First-principles data

formula; symmetry; system; functional; remark; result
(2×1)-reconstructed Si(100) surface with each dimer atom capped by one F; -; "C atom (in C9H17HfN2; bonded to 3 H and N; one of 4 alike) of reacted HfCp(NMe2)3 (split into C9H17FHfN2 (with F from the slab, with no bond to the surface) and C2H6N (on Si)), adsorbed at a surface density of 0.85 × 10¹⁴ per cm²"; r²SCAN ΔSCF on r²SCAN+rVV10 geometries; "its lab check passed, but had no case like this; other products may be lower"; core-level C 1s binding energy (from the vacuum level of the adsorbate-free surface, calibrated to one measured line) 291.20 eV
Si diffusion along the coincidence interface of Ru(0001) with N-terminated TiN(111); -; 16:13 coincidence cell, rotation angle 13.9°, TiN strained by 0.3% and 0.3%; RPBE; "the same calculation in r2SCAN missed its lab check; an idealized interface"; "activation energy including any defect formation (along [2-1-10]) 2.66 eV; activation energy including any defect formation (along [01-10]) 2.66 eV; activation energy in the easiest direction minus the bulk's -1.35 eV; activation energy in the easiest direction minus the bulk's, plus the segregation energy -1.89 eV"
layered hexagonal (held flat) ZnO with Ca on 41.7% of the cation sites; -; stress-free, one quasi-random Zn28Ca20O48 cell; r²SCAN+rVV10; not checked against measurements; energy relative to the wurtzite phase 26.5 meV per formula unit
the reaction Ru(dmbd)(CO)3* → Ru(CO)3* + dmbd* on Al-terminated RuAl(100) precovered with 16.1 H per nm²; -; 1.61 nm² cell, dmbd: 2,3-dimethylbutadiene; rev-vdW-DF2; DFT didn't follow the whole path; "Ru-C distance in the transition state (breaking bond) 2.20 Å; magnitude of the transition state's imaginary frequency (rigid slab) 80 cm-1; net Bader charge on the adsorbate in the transition state -1.72 e; zero-point correction to the forward barrier -0.03 eV"
gas-phase dissociative ionization e⁻ + Si(NMe2)3(NEtMe) → Si(NMe2)2(NEtMe) + NMe2⁺ (rearranged) + 2 e⁻; -; -; ωB97M-V//ωB97X-D3(BJ); not checked against measurements; thermochemical threshold energy at 0 K 10.09 eV
Si-terminated ZrSi2(021) surface with one Si atom at 5.3 Å depth replaced by Nb; -; axes c < a < b, Nb relaxes off the site; rev-vdW-DF2; this method missed its lab check on pure metals; substitution energy (Nb taken from solid Nb, Si returned to solid Si) 2.57 eV
tetragonal Al3Ti (titanium trialuminide); I4/mmm; one extra Ti atom, on the Al sublattice, displacing the host Al, D0_22 type; PBEsol + dilute-defect thermodynamics; "not checked against measurements; a host atom left its site as it relaxed; may not be converged with the cell's size"; effective formation energy at low temperature (stoichiometric crystal) 4.15 eV
TiN; Fm-3m; B step (close-packed, with a triangular microfacet) on the Ti-ended (111) surface, unreconstructed, one layer high, from the vicinal (332) surface with terraces 13.8 Å wide, lowest-energy edge termination in PBEsol at midway chemical potentials, whose least coordinated atom is Ti with 3 neighbours, with 0.67 more N atoms per period than the crystal and its terraces would have; GGA-PBEsol; such dipoles came out smaller than the few measured ones; step dipole moment per period (positive if it lowers the work function) 0.419 D